First-principles data

a-InGaZnO4 (low density, 4.75 g/cc), Zn atom (bonded to 4 O; 2.80 Å from the defect) at interstitial H (charge -1; as a hydroxyl; nearest metals In at 2.5 Å, Zn at 2.6 Å, In at 2.8 Å, Zn at 2.8 Å and Zn at 2.8 Å) by LAK on r2SCAN geometries (remark: such values missed their lab check; a learned potential made the glass; metals trap two of the electrons, and in HSE06 such forms are almost never as stable as charge +1; includes a lasting rearrangement of the glass) -> QCC C_Q for Zn-67 -16.7 MHz
amorphous Si3N4 with 4.3 NH2 and 4.3 NH per 100 Å² of surface, H2 adsorbed on a full inhibitor layer of benzotriazole (bound by benzotriazole + NH2* → C6H4N3* + NH3; 3.4 per nm²), 1.16 nm² surface unit cell by r2SCAN+rVV10 (remark: this method missed its lab check on layers' densities and losses; one patch of a glass that a learned potential made; the slab has a lower form) -> molecular adsorption energy (negative if bound) -0.13 eV
isolated Ru adatom on Co(0001) with 25% Bi in the top layer by transition-state theory on r2SCAN+rVV10 with RPBE's prefactor (remark: not checked against measurements; the search for paths was incomplete; the adatom is metastable, as it's lower once it enters or rearranges the surface; the added element's arrangement is assumed) -> hopping rate per path in the easiest direction at 25 °C 2600 s⁻¹, hopping rate per path in the easiest direction at 100 °C 160000 s⁻¹, hopping rate per path in the easiest direction at 250 °C 1.7e+07 s⁻¹, hopping rate per path in the easiest direction at 400 °C 2.3e+08 s⁻¹
lutetium-doped ZrO2 in the polar Pca2_1 phase, Lu on 6.25% of cation sites with compensating V_O on 1.56% of O sites, (111) film, -2% biaxial strain, Zr30Lu2O63 SQS cell, single domain, axis 1 = long axis, axis 3 ∥ P (fluorite reference) by PBEsol (remark: not checked against measurements) -> stiffness coefficient C11 387 GPa, stiffness coefficient C22 377 GPa, stiffness coefficient C33 368 GPa, stiffness coefficient C23 134 GPa, stiffness coefficient C13 137 GPa, stiffness coefficient C12 172 GPa
Si(001)-(2×1) with all other surface sites capped by H, reaction SiH2Cl* + H* → SiH2* + HCl(g) (elimination from an adsorbed fragment; the group's Cl leaves with the other site's H, and its Si atom bonds to that site) at neighbouring atoms of two dimers in one row (Si-SiH2Cl and Si-H), surface cell area 2.36 nm² by ωB97M-V//r2SCAN+rVV10 (remark: not checked against measurements) -> activation energy from the start of the reaction path 3.20 eV, reverse reaction barrier relative to the adsorbed product state 1.16 eV, effective energy barrier including the desorption step (largest climb from any state to any later state) 3.20 eV
formation of [Au(C2H5NO2)(OH)(H2O)2]²⁺ from [Au(H2O)4]³⁺ and C2H4NO2⁻ in aqueous solution with release of H2O, ligand, in any protonation state: glycinate by DLPNO-CCSD(T)/CBS//B3LYP-D4 plus ωB97M-V/SMD solvation with no outer waters (remark: the same calculation in ωB97M-V/SMD missed its lab check; the method's mean absolute error on like measurements is 9.5 log units) -> base-10 logarithm of the binding constant K at 25 °C 47.0
gaseous ZrCl4(C2H4), name: tetrachloro(ethylene)zirconium by binary-encounter-Bethe (BEB) theory on Hartree-Fock orbitals with an ωB97M-V threshold (remark: not checked against measurements; Hartree-Fock's electronic state may differ from DFT's) -> k_ion (Maxwellian electrons, kBT = 2 eV) 2.6e-16 m³/s, k_ion (Maxwellian electrons, kBT = 3 eV) 2.8e-15 m³/s, k_ion (Maxwellian electrons, kBT = 5 eV) 2.3e-14 m³/s, k_ion (Maxwellian electrons, kBT = 10 eV) 1.3e-13 m³/s
dizirconium silicide [I4/mcm, no. 140] by optB88-vdW//rev-vdW-DF2 -> formation energy per atom -0.7 eV/atom; vs observed: formation enthalpy = -50 kcal/mol (CuAl2 type, 298 K)
an O vacancy in amorphous In-Ga-Zn oxide (In:Ga:Zn = 4:1:1), mean over sites, Fermi level at the conduction band minimum, against ½O2 by HISS (remark: a learned potential made the glass; not checked against measurements) -> formation energy in charge state +2 3.69 eV
orthorhombic (Pca2_1) Hf0.5Zr0.5O2(001) ferroelectric capacitor with B-terminated TiB2(0001) electrodes at zero bias, tFE = 8 cation layers, ordered alloy, TiB2 (AlB2 type) strained to match the FE, single domain, abrupt electrode/FE interfaces, P = 0 for cubic fluorite by LDA on r2SCAN+rVV10 geometries (remark: the same calculation in r2SCAN+rVV10 missed its lab check; includes any change in the interface's bonding) -> electron barrier with polarization pointing away from the electrode minus that with it pointing toward the electrode -0.56 eV
the reaction CH3CH2CH2CH3* → CH3CH2CH2CH2* + H* on Al-terminated Al3Ti(110) by rev-vdW-DF2 (remark: not checked against measurements) -> ΔE of reaction with adsorbates at infinite separation 0.54 eV
Ge [Fd-3m], recoiling Ge atom, bonded to 4 Ge, 144-atom cell at 0 K, kicked along [-1 -0.52 -0.09], 43° from pointing at a bonded neighbour, on a line that passes 1.2 Å from the Ge atom 3.8 Å ahead by r2SCAN molecular dynamics (remark: not checked against measurements) -> excess energy of the relaxed damaged cell over the undamaged cell following a recoil of 17.2 eV 6.12 eV
Si at the Σ13 (510)[001] symmetric tilt grain boundary in bcc Mo, interstitial, 1.32 solute atoms per nm² by PBEsol + Landauer transport (remark: the same calculation in r2SCAN missed its lab check on pure metals' clean boundaries; may not be converged) -> increase in resistance-area product over the clean boundary 0.057 fΩ m², area-normalized resistance 0.617 fΩ m², mean electron reflectance 44.0 %, areal Landauer conductance 0.7125 ×10¹⁵ S/m²
α-cristobalite SiO2(101) with 2.4 OSiMe3 and 2.4 OH per nm², O atom (in a molecule with no bond to the surface; bonded to H and C; donating an H bond to O) of intact adsorbed HCOOH, coverage 0.61 per nm² by r2SCAN ΔSCF on r2SCAN+rVV10 geometries (remark: its lab check passed, but had no case like this; one of several forms of this termination; at best metastable, as a reacted form is lower) -> EB(O 1s) (adsorbate-free surface E_vac = 0, calibrated to one experimental line) 538.88 eV, O 1s CLS relative to the substrate component 1.61 eV, O 1s core-level shift excluding final-state screening, relative to the same line of the substrate 1.27 eV, O 1s final-state shift vs. the substrate line 0.34 eV
monoclinic hafnium(IV) oxide, Vac(O)-C(O) associate, charge +1, spin 1/2, on the O site with 4 Hf at a mean 2.20 Å and the O site with 3 Hf at a mean 2.08 Å, about C1 symmetry, nucleus: Hf with 5 O at 2.04 to 2.17 Å and 1 C at 2.16 Å, 2.16 Å from the atom with the most spin by PBEsol on HSE06 geometries (remark: this charge is never the stable one) -> ∫(ρ↑ − ρ↓) dV over the atom's Voronoi cell 0.025 electrons
antipolar orthorhombic Pbca ZrO2 with a titanium cation fraction of 6.25%, in-plane lattice fixed to the polar phase's (001) plane at +1% biaxial strain, most stable orientation of this phase, one Zr30Ti2O64 special quasirandom structure by HSE06 on r2SCAN+rVV10 geometries (remark: not checked against measurements) -> shift of the highest occupied level from its position in the polar Pca2_1 film, using anion alignment -0.11 eV, anion-aligned conduction band edge, with the polar Pca21 film's conduction band edge as zero -0.18 eV
N in fcc Cu at the Σ = 11 symmetric tilt boundary, GB plane (332), rotation axis [1-10], most stable interstitial segregation site, A = 1.20 nm² per solute atom by r²SCAN (remark: this method missed its lab check) -> solute trapping energy relative to an interstitial site in bulk Cu, negative if trapped -0.72 eV
bare Ru(0001), band of the skeletal bend at N bonded to two C and two Ru (mixed with the skeletal bend at Ru bonded to N and 9 Ru; the 3rd highest in wavenumber of 3 such; one mode per cell) at the reacting site before the step NMe2* + H* → HNMe2 (earlier: HNMe2 dissociates at a bond to H), 1.0 nm² cell by PBEsol (remark: not checked against measurements) -> absolute IR intensity A per cell (E-field perpendicular to the surface) 0.0 km/mol
Ru(C6H6) + N2O → RuO(C6H6) + N2 (O transfer, gas phase) by transition-state theory with Eckart tunneling on ωB97M-V//ωB97X-D3(BJ) (ωB97X-V for some structures) (remark: this method missed its lab check on rates; needs a change of spin, so may be far slower; overstated, as the saddle lies below the reactants; a path in another spin may be far faster) -> log10 of the singlet-channel reaction efficiency k/k_coll at 100 °C in the high-pressure limit -4.6, log10 of the singlet-channel reaction efficiency k/k_coll at 200 °C in the high-pressure limit -4.6, log10 of the singlet-channel reaction efficiency k/k_coll at 300 °C in the high-pressure limit -4.6, log10 of the singlet-channel reaction efficiency k/k_coll at 400 °C in the high-pressure limit -4.6
the gas-phase dissociation SiCl2I → SiClI + Cl by B2GP-PLYP-D3(BJ)//ωB97X-D3(BJ) (remark: not checked against measurements) -> bond dissociation energy (BDE) at 0 K 2.91 eV
α-aluminum(III) oxide, Ga(Al), total spin moment of 1 μB in the +1 charge state and 0 μB in the 0 charge state by HSE06 (remark: such values missed their lab check) -> effective phonon frequency ħΩ for charge state +1 in the +1/0 configuration coordinate diagram 44 meV, reorganization energy in charge state 0, from the optimized geometry of charge state +1 1.60 eV, S (q = 0, from the q = +1 geometry) 25, effective phonon frequency ħΩ for charge state 0 in the +1/0 configuration coordinate diagram 56 meV, emission bandwidth at 0 K for electron capture by a center of charge +1 0.80 eV
(0001)-oriented 4H-SiC in which every outermost silicon atom carries one hydrogen atom, etch step (*C)2SiF2 + HF(g) → (*C)SiF3 + *CH (HF breaking the Si-C back bond; once the site has reacted with 1 HF), 0.98 nm² supercell by RPBE//r2SCAN+rVV10 (remark: r2SCAN+rVV10 missed its lab check on barriers; on the hexagonally stacked one of this polytype's two terraces; other bonds change too) -> reverse activation barrier 2.87 eV
scandium-doped HfO2 in the polar Pca2_1 phase, Sc on 12.5% of cation sites with compensating V_O on 3.12% of O sites, (001) film, +2% biaxial strain, one Hf28Sc4O62 SQS by r²SCAN (remark: not checked against measurements) -> calculated electronic band gap (counting any defect levels) 4.4 eV
zincite (zinc monoxide), N(O), lowest-energy configuration for each charge state by HSE06 (remark: not checked against measurements) -> (-/0) defect level above the top of the valence band 1.42 eV, pressure coefficient of the (0/-1) charge transition level with respect to the valence band edge -2 meV/GPa, shift per unit pressure of the (0/-1) trap depth measured from the conduction band edge, EC − ET 18 meV/GPa; vs observed: ZnO (P63mc): defect level above the valence band = 1.46 eV (for N, deep acceptor, (0/-1) transition, N on O site, photoluminescence)
isolated neutral Mg–Xe atom pair, lowest electronic state found, positive when Xe carries the partial positive charge by scalar-relativistic r2SCAN -> dipole at 1.1 Å internuclear separation 4.93 D, dipole at 1.2 Å internuclear separation 4.88 D, dipole at 1.3 Å internuclear separation 4.94 D, dipole at 1.4 Å internuclear separation 5.09 D, dipole at 1.5 Å internuclear separation 5.27 D, dipole at 1.6 Å internuclear separation 5.45 D
a-InGaZnO (In:Ga:Zn = 2:1:1), O atom (neighbours Zn at 1.92 Å (which has 4 O), In at 2.12 Å (5 O), In at 2.14 Å (6 O), In at 2.56 Å (6 O)), quenched structure 2, no defects, broadening of 1 eV, energy axis shifted so the ZnO peak matches experiment by LAK with a full core hole on r2SCAN geometries (remark: not checked against measurements; a learned potential made the glass) -> O K-edge absorption cross section at the 1st of 3 peaks 0.83 Mb, O K-edge XANES peak height (absolute cross section, 2nd of 3 peaks) 0.77 Mb, σ_peak (O K-edge XAS, peak 3 of 3) 0.65 Mb
a-InGaZnO (In:Ga:Zn = 1:1:4), O atom (bonded to 1 Ga and 3 Zn; 3.27 Å from the defect) at an O vacancy (charge +2; the missing O was bonded to 1 In and 3 Zn; nearest metals Zn at 2.0 Å, Zn at 2.3 Å, In at 2.4 Å, Zn at 2.6 Å and Zn at 3.3 Å) by HSE06 on r2SCAN geometries (remark: such values missed their lab check; a learned potential made the glass; the sign means little, as η is near 1) -> C_Q(¹⁷O) -2.91 MHz
CH3OH(ads) → CH2OH(ads) + H(ads) on Ir(111) at a F precoverage of 3.9 nm⁻², 1.03 nm² surface supercell by RPBE//rev-vdW-DF2 (remark: any barrier to entering the layer is left out) -> Ea,app (from the gas-phase reactant) 0.28 eV
the gas-phase ion-pair formation e⁻ + CHF2O → CHF2⁺ + O⁻ + e⁻, parent molecule: difluoromethoxy radical by ωB97M-V//ωB97X-D3(BJ) (remark: not checked against measurements) -> thermochemical threshold at 0 K 11.45 eV
the aqueous cleavage of the Si-O bond of Si(OSiH3)(OH)2-OSiH3 (a cluster model of SiO2) by acid hydrolysis with H3O⁺, 3 further explicit waters, etchant at 1 mol/L, associative path by ωB97M-V/C-PCM//B3LYP-D4 (remark: this method missed its lab check; probably too high, as the hydronium must stay beside the bond) -> free energy of the product complex with respect to the isolated reactants at 25 °C 55.7 kJ mol⁻¹
gaseous MoO2I⁺, singlet, cation of: iododioxomolybdenum by ωB97X-D3(BJ) -> Mo–O distance (center to ligand) 1.639 Å, Mo–I interatomic distance 2.503 Å, smallest ∠(I–Mo–O) 108 deg, widest I–Mo–O angle 109 deg, θ(O–Mo–O) 106 deg
surface reaction SiH3(ads) → SiH2(ads) + H(ads) on C49-TiSi2(021) with Si termination (lattice parameters a < c < b) by harmonic transition-state theory on rev-vdW-DF2 (remark: this method missed its lab check on barriers) -> log10 of the rate constant of the forward reaction in s⁻¹ at 200 °C 7.9, log10 of the rate constant of the forward reaction in s⁻¹ at 300 °C 8.8, log10 of the rate constant of the forward reaction in s⁻¹ at 400 °C 9.4, log10 of the reverse rate constant in s⁻¹ at 300 °C, per site at unit coverages 8.4